First-principles data

We ran r2SCAN on TiRuGe (Pnma) and found that its density is 8.10 g/cm³, its cohesive energy is 5.59 eV/atom and its states at Fermi level is 0.216 per eV per atom. We ran r2SCAN+rVV10 on NaBi (P4/mmm) and found that its density is 6.95 g/cm³, its energy above competing phases is -50 meV/atom, its cohesive energy is 2.23 eV/atom and its states at Fermi level is 0.32 per eV per atom. Experiment gives it a density of 6.65 g/cm³ (X-ray). We ran r2SCAN on Zr$_7$C$_2$ (P6$_3$/mmc) and found that its energy above competing phases is 41 meV/atom, its cohesive energy is 6.57 eV/atom and its states at Fermi level is 0.54 per eV per atom. When a (111) slab of Ba$_2$BiNbO$_6$ (Fm$\bar{3}$m) is calculated with r2SCAN, the ionization potential is 3.15 eV. When ScTa$_2$CoOs$_4$B$_2$ (P4/mbm) is calculated with r2SCAN (remark: the magnetic order is undecided), the net moment is 0.00 μB per atom. When Mn$_2$GaBi (P4/nmm) is calculated with r2SCAN with spin-orbit coupling, self-consistent, the self-consistent anisotropy constant K in r2SCAN is 26.54 MJ/m³ and the self-consistent anisotropy energy per magnetic atom in r2SCAN is 6.748 meV. When Hg$_5$ZnP$_2$O (I2$_1$2$_1$2$_1$) (spin-restricted) is calculated with r2SCAN+rVV10, the volume is 25.7 Å³ per atom. We ran PBEsol+DMFT at 600 K with J = 0.48 eV and a fixed double counting, paramagnetic on Ti$_3$CrCo$_6$Si$_2$ (P3m1) (j: 0.48, double counting: fixed, bands: pbesol, kelvin: 600) and found that its paramagnet's gap by DMFT is 0.0 eV, its paramagnet's largest lasting local moment along one axis by DMFT is 1.64 μB and its largest instantaneous local moment along one axis by DMFT is 2.47 μB.